Simulation summary

AlZr<sub>4</sub>InC<sub>2</sub> (space group P-6m2) | HSE06 | frequency of the lowest Γ-point optical mode (negative values denote imaginary frequencies): 67.04 1/cm
CdZn4S3Se2 (space group R3m) | r2SCAN | frequency of the lowest Γ-point optical mode (negative values denote imaginary frequencies): 36.09 1/cm | ⟨ε<sub>∞</sub>⟩: 5.823 | directionally averaged long-wavelength refractive index: 2.413